Crystal & Space group & Theory & Remark & Highest zone-center phonon [cm-1] \\
\hline
InOBr & Pmmn & r²SCAN+rVV10 & without LO-TO splitting & 631 \\